Simulation summary

Formula	Space group	Functional	Computed bandgap energy [eV]
Zn3HgSe2Te2	#156	HSE06+D3(BJ)	0.41